{"compound": "HfO2/SiO2 on Si0.5Ge0.5(001) strained to Si", "system": "Si atom (bonded to 1 H at 1.63 Å, 3 Ge at 2.36 to 2.53 Å and 1 Si at 2.37 Å; bonded to the added H; 6.2 Å into the Si0.5Ge0.5 from the Si0.5Ge0.5/SiO2 interface at the channel's upper face) at interstitial H (charge -1; 7.2 Å into the Si0.5Ge0.5 from the Si0.5Ge0.5/SiO2 interface at the channel's upper face) in a stack", "method": "HSE06 ΔSCF", "remark": "atoms' shifts narrowly missed their lab check; one small model of the interface; the alloy is an ordered stand-in; the frozen core made Si's shifts 12% too large in test molecules", "Si 2p CLS vs. the mean BE in the defect-free Si₀.₅Ge₀.₅ interior [eV]": -0.41}
{"compound": "amorphous indium-zinc oxide (1:5 In:Zn)", "system": "Zn atom (bonded to 4 O; 3.88 Å from the defect) at an O vacancy holding two H (charge 0; as two H on metals; the missing O was bonded to 4 Zn; nearest metals Zn at 1.9 Å, Zn at 1.9 Å, Zn at 2.3 Å, Zn at 2.4 Å and Zn at 3.1 Å)", "method": "DFT-r2SCAN", "remark": "not checked against measurements; a learned potential made the glass; with the core hole its sign may differ", "ΔE_B(Zn 1s, initial state) with respect to the pristine-film Zn average [eV]": -0.21, "initial-state chemical shift of the Zn 1s XPS binding energy from the same atom's defect-free value [eV]": -0.20}